## the gas-phase dissociative electron attachment e⁻ + Bi(SiH3)3 → Bi(SiH3)2⁻ + SiH3
PBE0-D3(BJ)//ωB97X-D3(BJ) results
remark: not checked against measurements
reaction threshold energy from thermochemistry at 0 K: 0.41 eV

## gas-phase ion-pair dissociation e⁻ + ZnCl2(OH2) → ZnCl(OH2)⁺ + Cl⁻ + e⁻
r2SCAN-D4//ωB97X-D3(BJ) results
remark: not checked against measurements
reaction threshold energy from thermochemistry at 0 K: 7.83 eV

## the gas-phase dissociative ionization e⁻ + ZnCl(hmds) → Zn(hmds)⁺ + Cl + 2 e⁻, hmds: bis(trimethylsilyl)amido
PBE0-D3(BJ)//ωB97X-D3(BJ) results
remark: not checked against measurements
reaction threshold energy from thermochemistry at 0 K: 11.81 eV

## dissociation of gas-phase NFCl2 on electron capture into neutral Cl and a loose fragment complex of overall formula NFCl⁻
ωB97M-V//ωB97X-D3(BJ) results
remark: not checked against measurements; a ground state's spin is unsure
reaction threshold energy from thermochemistry at 0 K: -0.13 eV

## the gas-phase ion-pair formation e⁻ + Rh(OAc)2 → Rh(OAc)⁺ + OAc⁻ + e⁻
ωB97M-V//ωB97X-D3(BJ) results
remark: not checked against measurements
reaction threshold energy from thermochemistry at 0 K: 8.71 eV

## dissociative (e,2e) reaction of gas-phase POCl2 leading to neutral PCl2 and the O⁺ ion
ωB97M-V//ωB97X-D3(BJ) results
remark: not checked against measurements
reaction threshold energy from thermochemistry at 0 K: 18.57 eV

## gas-phase DI channel e⁻ + WF3Cl2 → 2e⁻ + WF2Cl2⁺ + F
ωB97M-V//ωB97X-D3(BJ) results
remark: not checked against measurements
reaction threshold energy from thermochemistry at 0 K: 13.06 eV

## the gas-phase dissociative ionization e⁻ + MeOCH2CH2OMe → CH3OCH2CH2 + OCH3⁺ (rearranged) + 2 e⁻, parent molecule: 1,2-dimethoxyethane
PBE0-D3(BJ)//ωB97X-D3(BJ) results
reaction threshold energy from thermochemistry at 0 K: 10.73 eV

## the gas-phase dissociative electron attachment e⁻ + ClOF → ClO + F⁻
ωB97M-V//ωB97X-D3(BJ) results
remark: not checked against measurements
reaction threshold energy from thermochemistry at 0 K: -1.80 eV

## the gas-phase dissociative electron attachment e⁻ + SiCl2(OH2) → SiCl2⁻ + H2O
CCSD(T)//ωB97X-D3(BJ) results
remark: not checked against measurements
reaction threshold energy from thermochemistry at 0 K: -0.76 eV

## gas-phase dissociative electron attachment e⁻ + CH2OMe → CH3OCH⁻ + H, parent molecule: methoxymethyl radical
r2SCAN-D4//ωB97X-D3(BJ) results
remark: not checked against measurements
reaction threshold energy from thermochemistry at 0 K: 3.72 eV

## dissociative electron ionisation of an isolated CH2OH molecule into CH2⁺, neutral OH and 2 outgoing electrons, parent molecule: hydroxymethyl radical
r2SCAN-D4//ωB97X-D3(BJ) results
remark: not checked against measurements
reaction threshold energy from thermochemistry at 0 K: 14.99 eV